Computed values

At the hybrid DFT (HSE06) level, the (10$\bar{1}$0) surface of wurtzite boron nitride (thickness t = 6.6 Å) shows an electron affinity of 0.92 eV. Measurements on BN (cubic, F-43m) find an electron affinity of -0.3 eV. According to DFT (PBEsol), the (11-20) surface of CdSnS3 (R-3) (6.6 Å film) has an electron affinity of 4.75 eV. At the DFT (PBE) level, the (11$\bar{2}$0) surface of rhombohedral AlInP$_{2}$ (R3m) (thickness t = 8.0 Å) shows an electron affinity of 3.93 eV. According to DFT (PBE), a two-dimensional crystal of CdI2-type germanium diiodide (P$\bar{3}$m1) (N = 3 layers) has an electron affinity of 3.75 eV. At the HSE06@PBE level, the (010) surface of orthorhombic Ga$_{2}$InN$_{3}$ (Imm2) (thickness t = 5.0 Å) shows an electron affinity of 4.76 eV. At the vdW-DF-cx level, a two-dimensional crystal of Ga$_{5}$AlSe$_{6}$ (remark: doubtful) shows an electron affinity of 3.73 eV. According to HSEsol, the (11$\bar{2}$0) surface of wurtzite cadmium oxide (thickness t = 7.3 Å) has an electron affinity of 4.99 eV. According to PBE+D3(BJ), the (110) surface of indium antimonide (InSb) (thickness t = 14.1 Å) has an electron affinity of 4.11 eV. In experiments on it, the electron affinity is 4.59 eV (single crystal, (110) face, photoelectric threshold minus gap). At the DFT (PBEsol) level, the (10$\bar{1}$0) surface of indium nitride (InN) (thickness t = 9.2 Å) shows an electron affinity of 4.85 eV. Experimentally, InN (P63mc) has an electron affinity of 5.7 eV. According to DFT (LDA), the (0001) surface of corundum-type In2O3 (R-3c) (7.3 Å film) has an electron affinity of 5.60 eV. Measurements on In2O3 (Ia-3) find an electron affinity of 4.3 eV. At the SCAN level, a two-dimensional crystal of trigonal In$_{2}$TeSe (P3m1) (N = 3 layers) (remark: doubtful) shows an electron affinity of 4.69 eV. According to rev-vdW-DF2, a sheet of SnGeSe2 (P21/m) (2 layers) has an electron affinity of 4.22 eV. According to DFT (PBE), the (100) surface of orthorhombic TlCsP$_{2}$S$_{6}$ (Imm2) (thickness t = 14.2 Å) has an electron affinity of 3.83 eV. According to PBE0+D3(BJ), the (111) surface of cuprite cuprous oxide (thickness t = 12.2 Å) has an electron affinity of 3.17 eV. Measurements on Cu2O (Pn-3m) find an electron affinity of 3.1 eV (approximate value). According to DFT (r2SCAN), the (110) surface of ZrSnS4 (Imma) (10.2 Å film) has an electron affinity of 4.94 eV. At the revPBE+D3(BJ) level, the (0001) surface of hexagonal rubidium antimonide (P6$_{3}$/mmc) (thickness t = 22.3 Å) shows an electron affinity of 1.65 eV. Measurements on Rb3Sb (cubic) find an electron affinity of 1.2 eV (p-type).